First-principles data

[PBEsol+DMFT] WRh2Co [Ama2], (100) surface, 8.5 Å film: maximum PM-phase persistent d-shell moment = 0.636 Bohr magnetons, maximum short-time (τ = 0) d-shell moment = 1.574 Bohr magnetons, mass enhancement m*/m = 1.591